Calculated properties

RPBE gives Zr5C3N2(10-110) in R-3m, rhombohedral an E_ads(N) from RPBE of -0.14 eV.
the study of adsorption in HSE06 (starting from r²SCAN's structures) gives BeAl2SiAs4(010) in Pc, monoclinic an energy of hydrogen adsorption with the Heyd–Scuseria–Ernzerhof (HSE06) functional of 0.53 eV.